Simulation summary

LAK gives Hf2 Mn2 Zn1 (Immm) (remark: doubtful: it includes the strain energy of another functional's geometry) an enthalpy of formation of 0.37 eV per atom.
DFT-HSE06 gives Ag1 Al1 Li1 Sc1 Se4 (Ama2) an enthalpy of formation of -1.13 eV per atom.
rMS-RPBEl predicts that In3Al2P2Sb3 (R3m) has an enthalpy of formation of -0.17 eV per atom.
SevenNet-l3i5 (machine-learned potential) predicts that Co4 Ga2 Ir1 Ni1 (R-3m) has an enthalpy of formation of -0.08 eV per atom.
DFT-r2SCAN gives Br3 In2 Na1 (C2/m) (C2 order with 50% unlike pairs) an enthalpy of formation of -1.16 eV per atom.
PBEsol+D3(BJ) predicts that AgSbS (Pnma) (remark: doubtful: it includes the strain energy of another functional's geometry) has an enthalpy of formation of -0.03 eV per atom.
rVV10 gives Mo3 Re1 S1 Se7 (P3m1) an enthalpy of formation of -0.49 eV per atom.
DFT-r2SCAN predicts that Al2 Cd4 Sr3 (C2/m) has an enthalpy of formation of -0.32 eV per atom.
r2SCAN+D4 predicts that Bi1 K2 Na1 (P63/mmc) has an enthalpy of formation of -0.51 eV per atom.
rMS-RPBEl predicts that Ag1 Ca1 Pd1 Sn2 (I-4m2) has an enthalpy of formation of -0.50 eV per atom.
DFT-r2SCAN gives Ta2Mo2AgCu3 (P4mm) an enthalpy of formation of 0.24 eV per atom.
DFT-PBEsol gives L21 TiFe2Ge an enthalpy of formation of -0.59 eV per atom.
PET-OMat-S (machine-learned potential) gives Co3Pt2 (P-3m1) an enthalpy of formation of 0.05 eV per atom.
DFT-r2SCAN predicts that Mn1 O6 Ru1 Sr2 (P4/mcc) has an enthalpy of formation of -2.35 eV per atom.
r2SCAN+rVV10 gives Ag4 Ca2 In3 Mg1 (P-4m2) an enthalpy of formation of -0.26 eV per atom.
DFT-PBEsol gives Cu1 Mg1 Rh1 Zr1 (P-42m) an enthalpy of formation of -0.38 eV per atom.